Simulation summary

- h-BN (No. 194): PBEsol (remark: doubtful) hole mass (harmonic mean over directions) 0.920 m_e